Calculated properties

According to PBEsol+D3(BJ), CeB₆ in Pm3̄m (uniaxially strained by -0.5% along [111]) (remark: doubtful) has a D(E) averaged from about 0.2 eV below to about 0.2 eV above EF of 0.684 states/eV per atom and a spin polarization near the Fermi level of 58.08 %.
At the LDA+SOC level, YPt2InP in P4/nmm shows a D(E) averaged from about 0.2 eV below to about 0.2 eV above EF of 0.628 states/eV per atom.
At the BLYP level, rock-salt ScS in Fm-3m (+1.5% biaxial strain in the (110) plane, other dimensions held) shows a D(E) averaged from about 0.2 eV below to about 0.2 eV above EF of 0.634 states/eV per atom, a Fermi-surface average of vF of 6.215 10⁵ m/s, an energy difference ΔE with respect to the unstrained lattice of 5.424 meV per atom and a half-trace of the in-plane stress tensor (compression negative) of 2.862 GPa.
According to PW91, SnAuNi₂ in Fm3̄m has a D(E) averaged from about 0.2 eV below to about 0.2 eV above EF of 0.514 states/eV per atom and a Fermi-surface average of vF of 6.802 10⁵ m/s.
According to LDA, SrNb2C2 in P2/m (+2% biaxial strain in the (010) plane) has a D(E) averaged from about 0.2 eV below to about 0.2 eV above EF of 0.648 states/eV per atom.
At the GGA-PBE level, a sheet of HfVS4 (+1% biaxial strain in its plane) shows a D(E) averaged from about 0.2 eV below to about 0.2 eV above EF of 0.484 states/eV per atom, a spin polarization near the Fermi level of 96.60 %, a largest on-site spin moment of 1.072 μB, an energy difference ΔE with respect to the unstrained lattice of 1.657 meV per atom and a mean in-plane stress (σxx + σyy)/2 (negative in compression) of 0.862 N/m.
According to GGA-PBE, Pt₂Ni₄Si₃ in Amm2 (uniaxially strained by -0.5% along [010]) has a D(E) averaged from about 0.2 eV below to about 0.2 eV above EF of 0.241 states/eV per atom, an energy difference ΔE with respect to the unstrained lattice of 0.133 meV per atom and a uniaxial stress σ (positive in tension) of -0.738 GPa.
According to LAK, InTiScC in P6̄m2 has a D(E) averaged from about 0.2 eV below to about 0.2 eV above EF of 0.517 states/eV per atom.
At the GGA-PBEsol level, ordered Sn₀.₅Si₁.₅GeC in Pm (pressurized to 10 GPa) shows a D(E) averaged from about 0.2 eV below to about 0.2 eV above EF of 0.220 states/eV per atom.
At the LDA level, ZrHfN2 in P4/mmm shows a D(E) averaged from about 0.2 eV below to about 0.2 eV above EF of 0.287 states/eV per atom, a Fermi-surface average of vF of 10.86 10⁵ m/s, an isotropic shear modulus μ (Hill approximation) of 174.1 GPa, a polycrystalline Young's modulus (Hill) of 436.1 GPa, a stiffness matrix element C11 of 521.3 GPa and a stiffness matrix element C12 of 251.0 GPa.
According to GGA-PBEsol, Y2Ru3Ni in R-3m (+3% biaxial strain in the (11-20) plane) has a D(E) averaged from about 0.2 eV below to about 0.2 eV above EF of 0.820 states/eV per atom, an energy difference ΔE with respect to the unstrained lattice of 17.91 meV per atom and a half-trace of the in-plane stress tensor (compression negative) of 5.591 GPa.
According to PBEsol+D3+SOC, ZnSiN₂ in P6̄m2 has a D(E) averaged from about 0.2 eV below to about 0.2 eV above EF of 0.272 states/eV per atom and a Fermi-surface average of vF of 5.113 10⁵ m/s.
According to GGA-PBE, CuSbSe₂ in P3m1 has a D(E) averaged from about 0.2 eV below to about 0.2 eV above EF of 0.403 states/eV per atom and a Fermi-surface average of vF of 4.106 10⁵ m/s.
At the rev-vdW-DF2 level, MAX-phase AlHf₂C shows a D(E) averaged from about 0.2 eV below to about 0.2 eV above EF of 0.286 states/eV per atom.
At the WC level, Ti3V2N5 in Immm (-1.5% uniaxial strain along [100]) shows a D(E) averaged from about 0.2 eV below to about 0.2 eV above EF of 0.620 states/eV per atom.
According to GGA-PBEsol, Ni5Ga3 in Cmmm has a D(E) averaged from about 0.2 eV below to about 0.2 eV above EF of 0.498 states/eV per atom.